DFT results

Compound, Symmetry, Case, Theory, Result, experimental value
α-manganese sulphate, -, -, r2SCAN+U, density 3.44 g cm⁻³; formation energy with respect to competing phases -140 meV atom⁻¹, "density 3.47 g/cm³ (α, X-ray density, from lattice constants)"
Ca3RhBi3, "Cmcm, orthorhombic", -, DFT-r2SCAN, density 6.61 g cm⁻³; formation energy with respect to competing phases 66 meV atom⁻¹; crystal binding energy relative to isolated atoms 3.42 eV per atom; total DOS at the Fermi energy 0.35 per eV per atom, -
Ti2WPt, "Fm-3m, cubic", -, DFT-r2SCAN, density 12.78 g cm⁻³; formation energy with respect to competing phases 54 meV atom⁻¹; crystal binding energy relative to isolated atoms 6.31 eV per atom; total DOS at the Fermi energy 0.23 per eV per atom, -
ScNbO3, P-1, -, DFT-r2SCAN, density 5.19 g cm⁻³; formation energy with respect to competing phases 72 meV atom⁻¹; crystal binding energy relative to isolated atoms 6.97 eV per atom, -
In8C, "P-3m1, trigonal", -, DFT-r2SCAN, density 6.34 g cm⁻³; crystal binding energy relative to isolated atoms 2.92 eV per atom; total DOS at the Fermi energy 0.44 per eV per atom, -
Sc2ZrTaN5, "Cmc21, orthorhombic", -, DFT-r2SCAN, density 6.94 g cm⁻³; formation energy with respect to competing phases 42 meV atom⁻¹; crystal binding energy relative to isolated atoms 6.85 eV per atom, -
Ta2Nb4C5, "C2/m, monoclinic", -, DFT-r2SCAN, density 9.86 g cm⁻³; formation energy with respect to competing phases -8 meV atom⁻¹; crystal binding energy relative to isolated atoms 7.96 eV per atom; total DOS at the Fermi energy 0.35 per eV per atom, -
CuGaP, "P3, trigonal", -, r2SCAN+rVV10, density 5.32 g cm⁻³; formation energy with respect to competing phases 82 meV atom⁻¹; crystal binding energy relative to isolated atoms 3.83 eV per atom; total DOS at the Fermi energy 0.18 per eV per atom, -
MgSi2Se5, "C2221, orthorhombic", -, r2SCAN+rVV10, density 3.93 g cm⁻³; crystal binding energy relative to isolated atoms 3.80 eV per atom, -
Y4O5, "Iba2, orthorhombic", without spin polarization, DFT-r2SCAN, density 4.80 g cm⁻³; crystal binding energy relative to isolated atoms 6.95 eV per atom, -
Sc4AlN5, "P63/mmc, hexagonal", -, DFT-r2SCAN, density 4.25 g cm⁻³; formation energy with respect to competing phases 158 meV atom⁻¹; crystal binding energy relative to isolated atoms 6.28 eV per atom, -
Zn2Mn3O8, P4332, -, r2SCAN+U, density 5.13 g cm⁻³; formation energy with respect to competing phases 16 meV atom⁻¹, Zn2Mn3O8 (ordered spinel): density 5.06 g/cm³ (X-ray density)
LaMoGa, "Pmma, orthorhombic", -, DFT-r2SCAN, density 7.04 g cm⁻³; formation energy with respect to competing phases 41 meV atom⁻¹; crystal binding energy relative to isolated atoms 4.55 eV per atom; total DOS at the Fermi energy 0.54 per eV per atom, -
AgRuO(PO4), Pmc21, -, r2SCAN+rVV10, density 5.78 g cm⁻³; formation energy with respect to competing phases 78 meV atom⁻¹; crystal binding energy relative to isolated atoms 4.93 eV per atom, -
La2AlSe5, P21/c, -, r2SCAN+rVV10, density 5.85 g cm⁻³; formation energy with respect to competing phases 46 meV atom⁻¹; crystal binding energy relative to isolated atoms 5.00 eV per atom, -
MgRu2O6, "P42/mnm, tetragonal", -, DFT-r2SCAN, density 5.60 g cm⁻³; formation energy with respect to competing phases -67 meV atom⁻¹; crystal binding energy relative to isolated atoms 5.01 eV per atom, -
Heusler Co2ZnGe, -, -, DFT-r2SCAN, density 9.22 g cm⁻³; formation energy with respect to competing phases 41 meV atom⁻¹; crystal binding energy relative to isolated atoms 3.73 eV per atom; total DOS at the Fermi energy 0.34 per eV per atom, -
Ag3HSe2O8, "P-1, triclinic", -, DFT-r2SCAN, density 5.39 g cm⁻³; formation energy with respect to competing phases 24 meV atom⁻¹; crystal binding energy relative to isolated atoms 3.34 eV per atom, -
Sr3PtTe4, P21/m, -, DFT-r2SCAN, density 5.64 g cm⁻³; formation energy with respect to competing phases 107 meV atom⁻¹; crystal binding energy relative to isolated atoms 4.04 eV per atom, -
iron digermanide (FeGe2), "Fm-3m, cubic", -, DFT-r2SCAN, density 6.92 g cm⁻³; formation energy with respect to competing phases 244 meV atom⁻¹; crystal binding energy relative to isolated atoms 3.93 eV per atom; total DOS at the Fermi energy 0.53 per eV per atom, "FeGe2 (tetragonal, I4/mcm): density 7.7 g/cm³"
Ba3Bi4, "C2/m, monoclinic", without spin polarization, DFT-r2SCAN, density 7.37 g cm⁻³; crystal binding energy relative to isolated atoms 3.14 eV per atom; total DOS at the Fermi energy 0.531 per eV per atom, -
AlNbO3, "Pmn21, orthorhombic", -, DFT-r2SCAN, density 5.29 g cm⁻³; formation energy with respect to competing phases 44 meV atom⁻¹; crystal binding energy relative to isolated atoms 6.61 eV per atom, -
YMgAsS, P3m1, -, r2SCAN+rVV10, density 3.77 g cm⁻³; formation energy with respect to competing phases 109 meV atom⁻¹; crystal binding energy relative to isolated atoms 4.73 eV per atom, -
Sr2LaGaS5, "Ccce, orthorhombic", -, DFT-r2SCAN, density 4.13 g cm⁻³; formation energy with respect to competing phases 59 meV atom⁻¹; crystal binding energy relative to isolated atoms 4.79 eV per atom, -